Computed values

Al4Si (I4/m), (100) surface, 12.5 Å film; PBEsol; calculated band gap: 0.00 eV
rhombohedral Cu5Mg (10-10) surface (R32), t_film = 7.8 Å; HSE06; density of states within about 0.2 eV of the Fermi level: 0.260 states/eV per atom
ZrNbO4F (P2221), N substituting for O (next to 1 Nb), 1 in 16; SevenNet-0 (machine-learned potential); substitution energy: 4.63 eV
triclinic tin dioxide (P1), N on the O site (NO) (site 6 of 8), N doping level: 6.25%; HSE06@PBE; calculated widest gap near the Fermi level: 3.094 eV; calculated gap between filled and empty levels: 3.094 eV; net spin moment of the cell: 1 μB; vs lab value: undoped SnO2 (phase not stated): band gap = 3.5 eV (before swift heavy ion irradiation)
tetragonal AlIn4CuSe8 (P-42m), Sb on the Se site (SbSe) (next to 1 Cu and 2 In), on 1 of 16 sublattice sites; HSE06; calculated widest gap near the Fermi level: 0.252 eV; calculated gap between filled and empty levels: 0.000 eV
tetragonal Ga3InPd18Ta2 (I4/mmm); MACE-MPA-0 (machine-learned potential); bulk modulus: 169 GPa
CaAu2Si2 (I4/mmm), (100) surface, 10.8 Å film; PET-OMat-S (machine-learned potential); surface energy: 0.81 J/m²
B20 ruthenium monosilicide, Tc on the Ru site (TcRu), on 1 of 16 sublattice sites; SevenNet-l3i5 (machine-learned potential); substitution energy: 0.21 eV
rhombohedral ZnPd4Sc2Y (11-20) surface (R-3m), t_film = 4.6 Å; HISS (remark: doubtful: it includes the strain energy of another functional's geometry); surface energy: 1.15 J/m²
Li2HgHF6 (C2/m); PBEsol; formation energy: -1.98 eV per atom
orthorhombic strontium peroxide (001) surface (Immm), t_film = 9.7 Å; MACE-MPA-0 (machine-learned potential); surface energy: 0.61 J/m²
monoclinic Sn2In2Cu (C2/c), neutral Cu-site vacancy (VCu), relative to the pure elements, supercell of 30 atoms; r²SCAN (remark: doubtful: it includes the strain energy of another functional's geometry); formation energy: 0.36 eV